YLu3S8 [P1] (lattice parameters set to YSc3S8 values) was studied in PBEsol, where its ⟨dNN⟩ equals 2.427 Å and its average Lu-site bond length (7 nearest neighbors) equals 2.659 Å.
Within r2SCAN+rVV10, V3PtS3Se5 [P3m1] (on the lattice of Sn3PtS3Se5) is found to have a ⟨dNN⟩ of 2.497 Å and an average V-site bond length (6 nearest neighbors) of 2.532 Å.
Within PBEsol, Ba2Er2O5 [C2/m] (+2.25% biaxial strain in the (010) plane, other dimensions held) is found to have a ⟨dNN⟩ of 2.347 Å, a shortest center-to-vertex distance in the O coordination polyhedron of 2.203 Å and a d_max from O to its first coordination shell of 3.138 Å.
SiTe [Cmc21] (-3% equibiaxial strain in (010), other strain components zero) was studied in r2SCAN+D3(BJ), where its ⟨dNN⟩ equals 2.420 Å, its shortest center-to-vertex distance in the Si coordination polyhedron equals 2.331 Å and its d_max from Si to its first coordination shell equals 2.508 Å.
Cd2SiTe4 [I-42m] (lattice parameters set to Mg2SiTe4 values) was studied in r2SCAN, where its ⟨dNN⟩ equals 2.613 Å and its average Cd-site bond length (4 nearest neighbors) equals 2.842 Å.
Within r2SCAN, NbPdPt [Imm2] (lattice parameters set to NbCoPd values) is found to have a ⟨dNN⟩ of 2.643 Å and an average Pt-site bond length (9 nearest neighbors) of 2.681 Å.
WS [I41md] (on the lattice of NbS) was studied in r2SCAN, where its ⟨dNN⟩ equals 2.510 Å and its average W-site bond length (6 nearest neighbors) equals 2.526 Å.
Within r2SCAN, Cu2ZnSiS4 [Pc] (+2.4% equibiaxial strain in (100), other strain components zero) is found to have a ⟨dNN⟩ of 2.227 Å, a shortest center-to-vertex distance in the Cu coordination polyhedron of 2.315 Å and a d_max from Cu to its first coordination shell of 2.391 Å.
Within r2SCAN, Cs2Y2S3Te [P3m1] (-4.5% biaxial strain in the (0001) plane, other dimensions held) is found to have a ⟨dNN⟩ of 2.932 Å, a shortest center-to-vertex distance in the Y coordination polyhedron of 2.725 Å and a d_max from Y to its first coordination shell of 2.996 Å.
Within r2SCAN, Sr2NiCuAs2 [P-6m2] (on the lattice of Sr2NiCuP2) is found to have a ⟨dNN⟩ of 2.592 Å and an average As-site bond length (3 nearest neighbors) of 2.304 Å.
Within r2SCAN, MgTi4AlC2 [P-6m2] (lattice parameters set to MgV4AlC2 values) is found to have a ⟨dNN⟩ of 2.228 Å and an average Ti-site bond length (3 nearest neighbors) of 2.036 Å.
Within r2SCAN+D3(BJ), 1T-PtSe2 [P-3m1] (+1.5% [11-20] uniaxial strain, lateral dimensions fixed) is found to have a ⟨dNN⟩ of 2.514 Å, a shortest center-to-vertex distance in the Pt coordination polyhedron of 2.514 Å and a d_max from Pt to its first coordination shell of 2.524 Å.
Within r2SCAN, K2SnMg2Te4 [C2/m] (lattice parameters set to Tl2SnMg2Te4 values) is found to have a ⟨dNN⟩ of 2.981 Å and an average K-site bond length (8 nearest neighbors) of 3.715 Å.
KNbSe2 [P63/mmc] (lattice parameters set to KNbS2 values) was studied in r2SCAN, where its ⟨dNN⟩ equals 2.685 Å and its average Se-site bond length (3 nearest neighbors) equals 2.574 Å.
hexagonal ZrO (+5.4% shear deformation between [0001] and [1-100]) was studied in r2SCAN, where its ⟨dNN⟩ equals 2.164 Å, its shortest center-to-vertex distance in the O coordination polyhedron equals 2.142 Å and its d_max from O to its first coordination shell equals 2.323 Å.
Within PBEsol, Fe2CoGe [P4/mmm] (lattice parameters set to Fe2SiGe values) is found to have a ⟨dNN⟩ of 2.423 Å and an average Co-site bond length (8 nearest neighbors) of 2.423 Å.